Crystal  Space group  Case  Method  Remark  Result
Zr₃Cr₂N₅  C2/m, no. 12  neutral Zr-site vacancy (site 2 of 2), 30-atom supercell, elemental reference states  DFT (LDA)  doubtful: it includes the strain energy of another functional's geometry  formation energy 3.87 eV
YbOs₂Si₂  I4/mmm, no. 139  Ga incorporated on the Si sublattice, 1-in-10 replacement  DFT (r2SCAN)  -  substitution energy 1.21 eV
La₃Ga₃Ge  Imm2, no. 44  -  SevenNet-0 (machine-learned potential)  -  lowest optical phonon at the zone centre (negative if imaginary) 35.76 cm⁻¹
MgCd₃PdPtCu₆  R3m, no. 160  -  BEEF-vdW  doubtful: it includes the strain energy of another functional's geometry  formation energy -0.16 eV per atom
SrLa₂AlO  P2/m, no. 10  N incorporated on the O sublattice, 1-in-6 replacement  DFT (r2SCAN)  -  density of states within about 0.4 eV of the Fermi level 0.464 states/eV per atom
wurtzite-stannite MgCu₂SiSe₄  -  C incorporated on the Si sublattice, 1-in-4 replacement  RS-DDH+SOC  -  calculated widest gap near the Fermi level 1.897 eV; calculated gap between filled and empty levels 1.897 eV
SnPbGe₁₀S₂Se₁₀  Cm, no. 8  -  DFT-PBEsol  doubtful: it relaxed to a cell whose proportions differ from the given one's by over 8%  volume 22.4 Å³ per atom
AgCu₇  P2/m, no. 10  Li incorporated on the Cu sublattice (site 5 of 5), 1-in-28 replacement  hybrid DFT (HSE06)  -  density of states within about 0.4 eV of the Fermi level 0.221 states/eV per atom
Ti₄C₂AsP  P6̄m2, no. 187  -  DFT-PBEsol  without LO-TO splitting  highest zone-center phonon 597 cm⁻¹
SrGa2Al  Pnma  (001) surface, 17.2 Å film  DFT-PBEsol  -  surface energy 0.88 J/m²
stannite-type Cu₂CdGeTe₄  -  Co incorporated on the Cu sublattice, 1-in-8 replacement  PBEsol+DMFT  -  largest lasting moment of a d shell in the paramagnet 1.913 μB; largest instantaneous moment of a d shell 1.992 μB
YScAl₂  P4/mmm, no. 123  -  vdW-DF-cx  -  volume 21.0 Å³ per atom